Calculated properties

| compound | symmetry | theory | remark | mean distance from the Ru site to its 6 nearest neighbours [Å] |
|---|---|---|---|---|
| La2RuAlO6 | C2/m | DFT (PBE) | - | 2.061 |
| Sr2RuBiO6 | Fm-3m | DFT (PBEsol) | not the ground state; doubtful | 1.936 |
| HfTi2RuO8 | Pm, No. 6 | r2SCAN meta-GGA | - | 1.986 |